Task: estimate the r2SCAN+rVV10 result for an Al atom (in CH3Al; bonded to C, and to 4 W of the surface) of the adsorbed product of the step AlMe2* → AlMe* + Me* (earlier: AlMe3 monomer dissociates at its bond to Me) on bare W(110) (coverage 0.88 per nm²) (remark: the product may have lower forms).
Answer: d(Al–C) 1.96 Å, minimum Al–W bond distance to the substrate 2.62 Å, Al-W bond length to surface (max) 3.01 Å and Δz above the uppermost heavy atom of the adsorbate-free surface 2.1 Å

Q: What does r2SCAN+rVV10 give for an Al atom (bonded to 2 C and Cl, and to F of the surface) of intact adsorbed AlMe2Cl on (0001)-oriented β-Si$_3$N$_4$ with 6.0 F per nm² and 6.0 NH per nm² (surface coverage 0.67 nm⁻²)?
A: The d(Al–C) is 1.94 Å, the d(Al–Cl) is 2.17 Å, the aluminum–fluorine bond distance to the surface is 1.97 Å and the Δz above the uppermost heavy atom of the adsorbate-free surface is 1.9 Å.